Calculated properties

With DFT-PBEsol, we obtain for SrZn₂PAs in No. 156 an electron band mass of 0.16 m0. With DFT-PBEsol, we obtain for wurtzite MgTe in No. 186 an electron band mass of 0.17 m0. Calculations on InGa₂N₃ in No. 8 (ε_biax = -2% in the (100) plane) with DFT-PBE yield an electron band mass of 0.08 m0. Calculations on GaScBN3 in Amm2 with rVV10 yield an electron band mass of 0.42 m0. Calculations on YScGaN₃ in No. 44 (same cell size and shape as YScAlN₃) with DFT-r2SCAN yield an electron band mass of 0.37 m0. With DFT-PBE, we obtain for LaBiAl₂O₆ in No. 164 an electron band mass of 0.47 m0. Calculations on Y2SeTe2 in P-6m2 with DFT-PBE yield an electron band mass of 0.95 m0. With DFT-r2SCAN, we obtain for Al₈AsPSb₆ in No. 38 (sheared by +1.8% between the [001] and [100] axes) an electron band mass of 0.24 m0. With DFT-r2SCAN, we obtain for MgZnW₂O₈ in No. 3 (+3% biaxial (001) strain at constant perpendicular cell length) an electron band mass of 1.65 m0. With AM05, we obtain for tetragonal PbTiO3 in P4mm (at 8 GPa) (remark: doubtful) an electron band mass of 0.64 m0. With DFT-PBE, we obtain for AgLaNCl in No. 160 an electron band mass of 0.36 m0. With DFT-PBE, we obtain for TaNbV₂O₁₀ in No. 6 (sheared by +2.25% between the [010] and [100] axes) (remark: doubtful) an electron band mass of 1.77 m0. With DFT (LDA), we obtain for Li₂TaNbO₆ in No. 15 (remark: doubtful) an electron band mass of 2.84 m0. Calculations on Li2CdSiSe4 in I-4 with DFT-PBEsol yield an electron band mass of 0.24 m0. Calculations on ZrO₂ in No. 60 with DFT-PBE yield an electron band mass of 1.44 m0. Calculations on In2SeS in Pmn21 with DFT-PBEsol yield an electron band mass of 0.19 m0. When unstrained SiC (zincblende, F-43m) is measured, the electron mass is 0.31 m_e. With DFT-PBEsol, we obtain for zinc-blende SiC (ε = +1.5% along [110], all other strain components zero) (remark: doubtful: the result may have an error that comes from the set-up or the analysis) an electron band mass of 0.29 m0. With DFT-PBE, we obtain for SrCaZr₂O₆ in No. 123 an electron band mass of 0.51 m0. With PBE+D3(BJ), we obtain for PbSnP₂ in No. 160 an electron band mass of 0.39 m0. With WC, we obtain for ordered Na₀.₅Li₀.₅S in No. 156 (ε_biax = -1.5% in the (0001) plane) an electron band mass of 0.46 m0. Calculations on Li₂ZrTeO₆ in No. 146 with r²SCAN+D3(BJ)-ATM+SOC yield an electron band mass of 0.77 m0. With DFT-PBEsol, we obtain for luzonite-type Ga₀.₇₅In₀.₂₅P an electron band mass of 0.12 m0. With DFT-r2SCAN, we obtain for InPO₄ in No. 152 an electron band mass of 0.49 m0. With DFT-PBEsol, we obtain for GeTiO₄ in No. 149 (ε_biax = +0.5% in the (0001) plane) an electron band mass of 1.86 m0.